| Crystal | Symmetry | System | Functional | Remark | Result |
|---|---|---|---|---|---|
| ScPdAg2 | No. 139 | (112) face | r2SCAN | - | E_vac − EF 4.25 eV |
| PtBiSb | No. 198 | - | r2SCAN+rVV10 | - | heat of formation -0.39 eV per atom |
| scandium selenite | No. 176 | (11-22) face | r2SCAN | - | surface energy σ 0.45 J m-2 |
| Pt2PdSi | Pnma | (011) surface | r2SCAN | - | H2O adsorption energy ΔE_ads in the molecular state from r2SCAN -0.45 eV |
| Hf4SiN3 | P63/mmc | (10-10) surface | r2SCAN | - | E_vac − EF 2.96 eV |
| pyrochlore yttrium dititanate | - | - | HSE06 | - | calculated band gap Eg 4.50 eV |
| Ca4P2O | I4/mmm | - | r2SCAN | - | calculated density 2.62 g/cm^3; decomposition energy (negative if stable) -34 meV/atom; cohesive energy of the solid 4.48 eV per atom |
| Ca3PbS4 | No. 47 | - | optB86b-vdW | - | volume per atom 23.7 A^3/atom |
| Ni14ZnSi | No. 139 | (101) face | r2SCAN | - | surface energy σ 2.36 J m-2 |
| Zr4CN | No. 74 | (110) face | r2SCAN | on (110), with the saddle 0.73 eV below the gas | r2SCAN activation energy for H2O dissociation from the gas phase 0.00 eV |
| MnFeCo2P2 | No. 26 | - | r2SCAN | - | heat of formation -0.48 eV per atom |
| DyPt2In | No. 194 | (10-12) face | r2SCAN | - | surface energy σ 1.28 J m-2 |
| Hf5ZrN5 | No. 12 | isolated Pt impurity | r2SCAN | - | enthalpy of solution of Pt substituting for Hf 1.91 eV; ΔH_sol(Pt on Hf site) at saturation 4.17 eV; volume change per Pt atom substituting for Hf 5.0 Å³ |
| Fe2VSi | Fm-3m | (110) surface | RPBE | - | H adsorption energy (RPBE) -0.68 eV; DFT-RPBE CH3 adsorption energy 0.33 eV; E_ads(H) − E_ads(CH3) (RPBE) -1.01 eV |
| Mg2ZrSn | No. 123 | (111) face | r2SCAN | - | E_vac − EF 4.09 eV |
| TaNi2 | No. 139 | (112) face, no spin | r2SCAN | - | E_vac − EF 3.80 eV |
| LiPt | No. 187 | (10-12) face | r2SCAN | - | surface energy σ 1.39 J m-2 |
| OsCu63 | No. 225 | - | r2SCAN | - | calculated band gap Eg 0.00 eV |
| Ba3Bi4O12 | No. 229 | - | r2SCAN | - | magnetic moment 0.00 μB per atom |
| Ba3In4O9 | No. 155 | (01-12) face | r2SCAN | - | surface energy σ 0.83 J m-2 |
| ZnFeGe2O6 | No. 15 | - | HSE06 | - | site magnetic moment (max.) 3.50 Bohr magnetons; μ0M 0.00 T; energy by which FM order is favored over the best competing order -1 meV per magnetic atom |
| Pt3Bi4Te2 | P31m | - | r2SCAN+rVV10 | - | K0 53 GPa |
| Ag2Cd3Cl8 | No. 12 | - | HSE06 | - | calculated Eg^dir 3.91 eV |
| andalusite (Al2SiO5) | - | - | r2SCAN, averaged at 300 K, over all directions | - | average hole effective mass 4.06 m_0 |
| MgTi(PO4)2 | No. 26 | - | r2SCAN+U | - | K0 61 GPa |
| La16Ni7FeIr8O48 | No. 2 | - | r2SCAN+U | the magnetic order is undecided | site magnetic moment (max.) 3.91 Bohr magnetons; μ0M 0.02 T; magnitude of the spin polarisation of the Fermi-level density of states 100 %; energy by which FM order is favored over the best competing order -7 meV per magnetic atom |
| Er2Co2Sn | Cmmm | - | r2SCAN | - | K0 86 GPa |
| La2Ru2Sn | No. 127 | - | r2SCAN | - | magnetic moment 0.00 μB per atom |
| B2 PdAl | Pm-3m | - | PBEsol | - | magnetic moment 0.00 μB per atom |
| Sc2MoO6 | No. 136 | - | r2SCAN+U | - | heat of formation -3.04 eV per atom |
| Ti2Ga | No. 194 | (10-12) face | r2SCAN | - | E_vac − EF 3.99 eV |
| VGe | No. 198 | (210) face | r2SCAN | - | E_vac − EF 4.47 eV |